First-principles data

Task: estimate the DFT (r2SCAN) result for Ag at the Σ7 (321)[-111] symmetric tilt grain boundary in fcc Rh (substituting for Rh, 3.7 solute atoms per nm²) (remark: the solute changed the boundary's structure).
Answer: minimum Ag-Rh internuclear distance 2.73 Å, net Bader charge of the Ag solute atom 0.11 e and solute-induced expansion normal to the boundary (relative to the clean boundary) 0.19 Å